With r²SCAN+rVV10, we obtain for Zn2GeTe4 (I-42m) an energy above hull (E_hull) of 17 meV/atom, a cohesive energy per atom of 2.80 eV per atom, a mass density of 5.60 g/cm^3 and a ΔHf (incl. SOC) of -0.302 eV per atom.
Calculations on CoO6TeY (P-31c) with r²SCAN+U yield an energy above hull (E_hull) of 0.0 meV/atom, a mass density of 5.79 g/cm^3 and a ΔHf (incl. SOC) of -2.070 eV per atom.